First-principles data

Within HSE06, MnCo2In in Fm-3m, No. 225 is found to have a calculated bandgap of 0.00 eV.